Q: What does PBEsol+D3(BJ) give for Al2 N1 P1 in P3m1, trigonal (-1% biaxial strain in the (0001) plane)?
A: The volume is 14.6 Å³/atom.